α-cristobalite SiO2(101) with 4.9 single silanols per nm², band of the O-H stretch of weakly hydrogen-bonded OH bonded to Si (one mode per cell) at the reacting site after the step Hf-O-H* + SiMe3(NMe2) → Hf-O-SiMe3* + HNMe2 (earlier: HfCl4 binds at O-H and loses Cl as HCl, then H2O replaces the grafted group's Cl with OH, releasing HCl (three times)), 1.6 nm² cell | r²SCAN+rVV10 (remark: the product may have lower forms) | avg. bond length (stretching bonds): 0.965 Å | Cartesian force constant of the bonded pair projected onto the bond axis: 48.2 eV/Å² | d(H···C): 2.54 Å